Computed values

* C-type yttrium(III) oxide, chlorine dopant on an oxygen site, charge -1, spin 1, about C1 symmetry, nucleus: Y with 6 O at 2.23 to 2.36 Å, 5.45 Å from the atom with the most spin: r2SCAN on HSE06 geometries (remark: hardly checked against measurements for such a metal; the orbital term is left out, and may be large; the isotropic part lacks core polarization) isotropic part of the ⁸⁹Y hyperfine tensor -8.12 MHz, axial component b of the ⁸⁹Y hyperfine tensor (where A∥ = a + 2b) -1.40 MHz